{"compound": "rhombohedral Co15 Fe2 La2", "space_group": "R3̄m", "method": "DFT (r2SCAN)", "magnetic moment per atom [μB per atom]": 1.61}